When Hf₃Zn₂In (space group P4/mmm) is calculated with MACE-MPA-0 (machine-learned potential), the bulk modulus is 104 GPa.
We ran PBEsol on the (001) facet of MnIr₂Ni₆ (space group P1̄) (5.4 Å film) (remark: not the ground state) and found that its near-Fermi-level density of states (DOS, window half-width ≈ 0.2 eV) is 1.772 states/eV per atom, its spin polarization near the Fermi level is -3.55 % and its largest single-site spin moment (m_max) is 2.342 Bohr magnetons.